Simulation summary

BiS2 (space group C2/m), +1% biaxial strain in the (001) plane | PBE+D3(BJ) | longest distance from S to its first shell of neighbours 2.839 Å | strain normal to the (001) plane -0.709 %
Fe2CoPd2Ni3 (space group Pmm2) | EAM (force field) | lowest optical phonon at the zone centre (negative if imaginary) 116.0 cm⁻¹
ordered W0.25Mo0.75N (space group P3m1), P3m1 order with 6% unlike pairs | PBE | density of states within about 0.4 eV of the Fermi level 0.381 states/eV per atom
AgMgGa2Ge2 (space group P3m1) | PET-OMat-S (machine-learned potential) | lowest optical phonon at the zone centre (negative if imaginary) 57.40 cm⁻¹
SnSi5Ge6 (space group C2), +2% biaxial strain in the (010) plane | HSE06@PBE | theoretical smallest direct gap 1.026 eV
Ga4Al2P3Sb3 (space group P-4m2), P-4m2 order with 22% unlike pairs | PBE | formation energy -0.26 eV per atom
Zn2HfSnO6 (space group R3) | AM05 (remark: doubtful: it includes the strain energy of another functional's geometry) | formation energy -2.18 eV per atom
MoW6Co (space group P-6m2) | PBEsol | density of states within about 0.2 eV of the Fermi level 1.249 states/eV per atom | spin polarisation near the Fermi level -15.41 % | largest spin moment on one atom 0.578 μB